Calculated properties

the gas-phase dissociative ionization e⁻ + HfCp2(NH2) → HfCp(NH2)⁺ + Cp + 2 e⁻ was studied in r2SCAN-D4//ωB97X-D3(BJ) (remark: not checked against measurements), where its thermochemical threshold energy at 0 K equals 10.50 eV.
Within B2GP-PLYP-D3(BJ)//ωB97X-D3(BJ), the gas-phase dissociative electron attachment e⁻ + Cr(acac)2 → Cr(acac)⁻ + acac (acac: acetylacetonato) (remark: not checked against measurements) is found to have a thermochemical threshold energy at 0 K of 5.07 eV.
the gas-phase dissociative ionization e⁻ + Zr(MeCp)2 → Zr(MeCp)⁺ + MeCp + 2 e⁻ was studied in r2SCAN-D4//ωB97X-D3(BJ) (remark: not checked against measurements), where its thermochemical threshold energy at 0 K equals 9.87 eV.
dissociative electron attachment to gas-phase SeHBr yielding H⁻ and SeBr was studied in CCSD(T)//ωB97X-D3(BJ) (remark: not checked against measurements), where its thermochemical threshold energy at 0 K equals 2.27 eV.
Within PBE0-D3(BJ)//ωB97X-D3(BJ), the gas-phase dissociative ionization e⁻ + OsCp2 → OsCp⁺ + Cp + 2 e⁻ (remark: not checked against measurements) is found to have a thermochemical threshold energy at 0 K of 12.79 eV.
the gas-phase dissociative ionization e⁻ + Zn(OSiH3) → Zn + SiH3O⁺ (rearranged) + 2 e⁻ was studied in PBE0-D3(BJ)//ωB97X-D3(BJ) (remark: not checked against measurements), where its thermochemical threshold energy at 0 K equals 8.28 eV.
Within ωB97M-V//ωB97X-D3(BJ), ion-pair production in the gas phase (e + GeF4 → GeF3⁺ + F⁻ + e) (remark: not checked against measurements) is found to have a thermochemical threshold energy at 0 K of 11.98 eV.
ion-pair production in the gas phase (e + GeH2(PH3) → GeH(PH3)⁺ + H⁻ + e) was studied in PBE0-D3(BJ)//ωB97X-D3(BJ) (remark: not checked against measurements), where its thermochemical threshold energy at 0 K equals 9.04 eV.
the gas-phase ion-pair formation e⁻ + SiO(OH) → SiO⁺ + OH⁻ + e⁻ was studied in CCSD(T)//ωB97X-D3(BJ) (remark: not checked against measurements), where its thermochemical threshold energy at 0 K equals 12.33 eV.
the ionizing electron–Re(OH)2 collision in the gas phase that yields the Re(OH) cation, a neutral OH fragment and 2 free electrons was studied in ωB97M-V//ωB97X-D3(BJ) (remark: not checked against measurements; includes a large, rough spin-orbit shift; a ground state's spin is unsure), where its thermochemical threshold energy at 0 K equals 12.50 eV.
Within r2SCAN-D4//ωB97X-D3(BJ), the gas-phase dissociative electron attachment e⁻ + SnH(OMe) → Sn(OMe) + H⁻ (remark: not checked against measurements) is found to have a thermochemical threshold energy at 0 K of 1.93 eV.
Within CCSD(T)//ωB97X-D3(BJ), the gas-phase dissociative electron attachment e⁻ + NO2 → NO⁻ + O (remark: not checked against measurements) is found to have a thermochemical threshold energy at 0 K of 3.01 eV.
the gas-phase dissociative electron attachment e⁻ + InMe(acac) → In(acac) + CH3⁻ (acac: acetylacetonato) was studied in r2SCAN-D4//ωB97X-D3(BJ) (remark: not checked against measurements), where its thermochemical threshold energy at 0 K equals 0.83 eV.
Within B2GP-PLYP-D3(BJ)//ωB97X-D3(BJ), the gas-phase dissociative ionization e⁻ + Mo(NtBu)F2 → MoF2 + NtBu⁺ (rearranged) + 2 e⁻ (remark: not checked against measurements) is found to have a thermochemical threshold energy at 0 K of 11.18 eV.
Within CCSD(T)//ωB97X-D3(BJ), the gas-phase ion-pair formation e⁻ + CuCl(NCMe) → Cu(NCMe)⁺ + Cl⁻ + e⁻ (NCMe: acetonitrile) (remark: not checked against measurements) is found to have a thermochemical threshold energy at 0 K of 7.12 eV.
the gas-phase dissociative ionization e⁻ + Si(vinyl)Cl3 → Si(vinyl)Cl2⁺ + Cl + 2 e⁻ was studied in r2SCAN-D4//ωB97X-D3(BJ) (remark: not checked against measurements), where its thermochemical threshold energy at 0 K equals 11.81 eV.